| Formula | System | Theory | Remark | Bond length F-C (at the defect) [Å] | Bond length Mg-F (at the defect) [Å] | Net spin moment [μB] |
|---|---|---|---|---|---|---|
| 4H-SiC | complex formed by Mg substituting for Si and F at an interstitial site, 4H polytype, charge +1, C1 but nearly Cs symmetry | r²SCAN | the ground state's spin is unsure | 1.461 | 1.774 | 2 |